DFT results

crystal  system  method  remark  Ru 3d5/2 core-electron binding energy (CEBE) from E_F on a scale anchored to one measured line [eV]  Ru 3d5/2 chemical shift referenced to the substrate's own Ru 3d5/2 line [eV]
(2×2)-O/Ru(0001) (0.25 ML, hcp hollow)  surface Ru atom (bonded to 9 Ru, and to N of the adsorbate; 1.2 Å below the adsorbate-free surface's top heavy atom) beside the adsorbed product of the step N2H4 → NHNH2* + H* (N2H4 dissociates at a bond to H), 0.99 nm⁻² coverage  PBEsol ΔSCF on r2SCAN+rVV10 geometries  the product may have lower forms  279.71  -0.28